{"formula": "PbI2/GeBi2Te4 heterobilayer", "xc": "r2SCAN+rVV10", "areal binding energy [meV/Å²]": 10.6, "interlayer separation [Å]": 3.76, "potential step due to the interface dipole [eV]": -0.0564}
{"formula": "WSSe/MgPSe3 heterobilayer", "xc": "r2SCAN+rVV10", "areal binding energy [meV/Å²]": 14.5, "interlayer separation [Å]": 3.54, "potential step due to the interface dipole [eV]": 0.0263}